First-principles data

Compound; Space group; Case; Theory; Remark; Result
beta-Si3N4; P63/m; interstitial Ta, charge 0, spin 1/2, about S6 symmetry, nucleus: Si with 4 N at 1.72 to 1.74 Å, 4.55 Å from the atom with the most spin, mean of 6 alike; DD-PBE0 on HSE06 geometries; the isotropic part lacks core polarization; "isotropic ²⁹Si hyperfine coupling a 0.69 MHz; axial ²⁹Si hyperfine coupling b (A∥ = a + 2b) -0.18 MHz"
electron-induced dipolar dissociation of gaseous GaH₂I into I⁻ and GaH₂⁺; -; -; B2GP-PLYP-D3(BJ)//ωB97X-D3(BJ); not checked against measurements; thermochemical threshold energy at 0 K 7.36 eV
organosilicate glass (SiCOH) with CH3/Si = 2/3 (Si₂₇C₁₈O₄₅H₅₄ model); -; one Ne atom, at one cell's lowest site, centred 2.25 Å from the nearest atom of the undisturbed glass, closest contact Ne to H 2.54 Å; r2SCAN on r2SCAN+rVV10 geometries; "not checked against measurements; the glass is a bond-switching model"; solution energy (from the free gas, negative if bound) -0.06 eV
B at the Σ9 (114)[1-10] symmetric tilt grain boundary in fcc Ir; -; one solute atom per 1.25 nm²; r²SCAN; "not checked against measurements; the parted cell's thin grains changed as it relaxed"; free-surface segregation energy from an interstitial site in bulk Ir (negative if bound) (solute at its most stable site on either fracture surface) -2.39 eV
AlSb; F-43m; interstitial Co; r2SCAN+rVV10 with HSE06 band edges; a lower state may be missing; "zero phonon line (hole capture at charge 0) 1.21 eV; relaxation energy (hole capture at charge 0) 0.08 eV; emission width at 300 K (hole capture at charge 0) 0.16 eV"
O/Ge(100), coverage 1.6 O nm⁻², adsorbed on the clean p(2×2) buckled-dimer reconstruction; -; reaction H2O(g) → O(surface) + H2(g), 1.28 nm² cell; HSE06//r2SCAN+rVV10; "r2SCAN+rVV10 missed its lab check on metals; a rebuilt layer, which a real surface needn't reach"; mean reaction energy (from zero up to this coverage) 0.26 eV
clean W(110); -; "reaction Mo(C6H6)2 → C12H11Mo* + H* (by C-H scission) at a full inhibitor layer of acetic acid (bound by AcOH → C2H3O2* + ½ H2; 7.4 per nm²), 1.48 nm² cell"; r2SCAN+rVV10; "not checked against measurements; a structure isn't fully relaxed; from a constrained structure, not a true saddle; the inhibitors move aside, over an unknown barrier"; "transition-state energy (relative to the separated reactants) 6.42 eV; shift of the transition-state energy by the inhibitor (inhibited less uninhibited surface, each at its best site) 10.27 eV"
aqueous-phase complexation reaction Ti(OH)₄(H₂O)₂ + C₂H₅NO₂ ⇌ Ti(C₂H₄NO₂)(OH)₃(H₂O) + 2 H₂O; -; ligand, in any protonation state: acetohydroxamate; PBE0-D3(BJ)/SMD//B3LYP-D4 with 12 explicit outer waters; not checked against measurements, and ωB97M-V/SMD's mean absolute error on binding constants is 1.8 log units; log10 of the equilibrium constant at 25 °C 12.2
alpha-quartz SiO2; P3221; interstitial O next to interstitial O, in its lowest form at each charge; r²SCAN; "the supercell may bias an open shell's anisotropy; not checked against measurements"; "lowest principal value of the elastic dipole (positive if it expands the crystal) (charge -1, Fermi level at the valence band top) 6.4 eV; middle principal value of the elastic dipole (positive if it expands the crystal) (charge -1, Fermi level at the valence band top) 8.7 eV; highest principal value of the elastic dipole (positive if it expands the crystal) (charge -1, Fermi level at the valence band top) 14.1 eV"
fourth intermediate in the aqueous cleavage of the Si-N bond of Si(NH2)2F-NHSiH3 (a cluster model of silicon nitride) by water; -; "3 further explicit waters, in pure water, associative path; at this point: adduct"; B3LYP-D4/C-PCM; -; "Si-N distance (bond to the leaving group) 1.997 Å; Si-O distance (new bond) 1.599 Å; angle between the new bond and the bond to the leaving group 93 degrees"
unsupported 6-cation-layer HfO₂ (100) slab cleaved from the centrosymmetric orthorhombic Pbcn phase; -; indexed on a 4.9 × 5.7 × 5.2 Å cell, at -3% biaxial strain, bare; one-shot HSE06 on r2SCAN+rVV10 orbitals and geometries; "not checked against measurements; the film left that phase as it relaxed, and what it became depends on the search"; "excess energy per surface area (mean of both faces, relative to the equally strained crystal) 1.607 J/m²; energy relative to the bulk monoclinic (P21/c) phase without strain 581.8 meV per cation"
gas-phase dissociation AuMe(PMe3)⁺ → Au(PMe3)⁺ + CH3; -; -; ωB97M-V//ωB97X-D3(BJ); not checked against measurements; dissociation energy at 0 K 1.09 eV
the gas-phase dissociative ionization e⁻ + HfCl2(NEt2) → HfCl2 + NEt2⁺ (rearranged) + 2 e⁻; -; -; r2SCAN-D4//ωB97X-D3(BJ); not checked against measurements; thermochemical threshold energy at 0 K 9.38 eV
an isolated pair of neutral Co and Sr atoms; -; lowest electronic state found, positive if the Sr end is positive; scalar-relativistic r2SCAN; -; "dipole moment (2 Å apart) 3.75 D; dipole moment (2.2 Å apart) 4.20 D"
cyclo[C(C(C)(CH2))CCC(CH2)CHCH] adsorbed on Ru(10-15); -; -; optB88-vdW//rev-vdW-DF2; the same calculation in rev-vdW-DF2 missed its lab check; formation energy (against CH4(g) and H2(g)) 8.39 eV
elementary step CH₂C(CH₂)OH* + * → CH₂C(CH)OH* + H* on Ni(111); -; -; RPBE//rev-vdW-DF2; not checked against measurements; reaction energy (each species adsorbed separately) -0.07 eV
anatase TiO₂; -; C–vacancy complex (CO–VO), in the lowest form on its migration path; GGA-PBEsol; "a rival form or path lies close; not checked against measurements"; "lowest principal value of the elastic dipole (positive if it expands the crystal) (charge 0) 5.1 eV; middle principal value of the elastic dipole (positive if it expands the crystal) (charge 0) 8.4 eV; highest principal value of the elastic dipole (positive if it expands the crystal) (charge 0) 10.4 eV"
neon–chromium neutral-atom pair in isolation; -; lowest electronic state found, relative to the separate atoms; scalar-relativistic ωB97M-V; not checked against measurements; "interaction energy (0.125 Å apart) 11703.3 eV; interaction energy (0.15 Å apart) 8490.7 eV; interaction energy (0.2 Å apart) 4845.0 eV; interaction energy (0.25 Å apart) 3018.4 eV; interaction energy (0.3 Å apart) 2024.7 eV; interaction energy (0.35 Å apart) 1430.3 eV"
the aqueous reaction H2O2 + GeH(OH)3 → H2O + Ge(OH)4; -; undissociated molecules at 1 mol/L in pure water, no explicit solvent; ωB97M-V/C-PCM//B3LYP-D4; checked against only a few measurements; Gibbs energy of reaction at 25 °C -370.6 kJ/mol
gas-phase dissociative electron attachment e⁻ + AcOtBu → CH3C(O)OC(CH3)2⁻ + CH3; -; parent molecule: tert-butyl acetate; PBE0-D3(BJ)//ωB97X-D3(BJ); not checked against measurements; thermochemical threshold energy at 0 K 3.18 eV
Co; P6₃/mmc; decohesion at a (0001) layer of interstitial hydrogen atoms, 9.56 H per nm² or 1 per 2 primitive cells of the plane, neutral cell, cut between atomic planes 1.98 Å apart; RPBE on rescaled PBEsol geometries; not checked against measurements; relaxed work of separation (both faces together) 2.90 J/m²
O-vacancy defect in amorphous InGaZnO₄; -; 168-atom sample no. 1; HSE06 + transition-state theory with r2SCAN prefactors; "a learned potential made the glass; not checked against measurements; the highest saddle's energy is only estimated"; "activation energy of the defect's diffusivity (charge +2, 100 to 400 °C) 1.60 eV; log10 of the diffusivity's Arrhenius prefactor in cm²/s (charge +2, 100 to 400 °C) -1.2"
AlRu; Pm3̄m; complex of one Al atom on an Ru site and one Ru vacancy; RPBE; "the same calculation in r2SCAN missed its lab check on diffusion in compounds; uses lower magnetic states in which it wasn't relaxed"; effective formation energy (stoichiometric crystal at 300 °C) 2.30 eV
wurtzite Al₀.₆₇Sc₀.₃₃N with 4.17% Gd on the cation sublattice; -; stress-free, one quasi-random Al30Sc16Gd2N48 cell, uniform polarization reversal through the layered hexagonal structure; GGA-PBEsol; "the same calculation in r2SCAN+rVV10 missed its lab check; real films switch at far lower fields"; "intrinsic coercive field from the path's steepest slope (forward) 9.3 MV/cm; intrinsic coercive field from the path's steepest slope (backward) 10.0 MV/cm"
the gas-phase dissociative electron attachment e⁻ + SnH2Ph → SnHPh⁻ + H; -; -; CCSD(T)//ωB97X-D3(BJ); not checked against measurements; thermochemical threshold energy at 0 K 0.66 eV
vapor-phase oxidative insertion of the acetylacetonate complex Rh(acac) into HCl yielding RhH(acac)Cl; -; acac: acetylacetonate; ωB97X-D3(BJ); a ground state's spin is unsure; "reaction entropy at 298 K and 1 bar -153.4 J/(mol K); zero-point contribution to the reaction enthalpy 10.5 kJ/mol"
Al₂O₃/Al₀.₂₅Ga₀.₇₅N(0001); -; "N atom (bonded to 1 Al at 1.83 Å and 3 Ga at 1.94 to 1.96 Å; 1.1 Å into the Al0.25Ga0.75N from the interface at the N face (000-1) of Al0.25Ga0.75N) in a stack"; HSE; "one small model of the interface; the glass has partly ordered"; intrinsic-atomic-orbital (IAO) charge of N (ground state) -0.92 e
gas-phase dissociation GeEtCl3⁺ → GeEtCl2 + Cl⁺; -; -; ωB97M-V//ωB97X-D3(BJ); not checked against measurements; dissociation energy at 0 K 6.86 eV
the gas-phase reaction Sr(Me-amd)2 + H2O → Sr(OH)(Me-amd) + HMe-amd; -; Me-amd: N,N'-dimethylacetamidinato; r2SCAN-D4//PBE0-D3(BJ); not checked against measurements; reaction enthalpy at 298 K 31.5 kJ/mol
P42/nmc-phase Hf₀.₅Zr₀.₅O₂ with 6.25% Al and 3.12% Ce cation substitution, compensated by vacancies on 1.56% of the O sites; -; stress-free, one quasi-random Zr15Hf14Al2CeO63 cell; r2SCAN+rVV10; "this method missed its lab check; the tetragonal cell is distorted, and is tetragonal only on average"; energy relative to the polar Pca21 phase -16.7 meV per formula unit
gaseous Co(OAc)2⁻; -; rearranged, anion of: bis(acetato)cobalt; ωB97M-V//ωB97X-D3(BJ); -; ground-state spin multiplicity 3
reaction Mo(N(CH3)2)4* → Mo(N(CH3)2)3* + N(CH3)2* on Mo(321); -; -; harmonic transition-state theory on optB88-vdW//rev-vdW-DF2; "the same calculation in rev-vdW-DF2 missed its lab check on barriers; no saddle, as the path falls straight to the products"; "log10 of the forward rate constant in s⁻¹ (200 °C) 11.6; log10 of the forward rate constant in s⁻¹ (300 °C) 11.8; log10 of the forward rate constant in s⁻¹ (400 °C) 11.9; log10 of the backward rate constant in s⁻¹ (300 °C, per site at unit coverages) -8.0; log10 of the reaction probability per collision from the gas (300 °C) 0.0"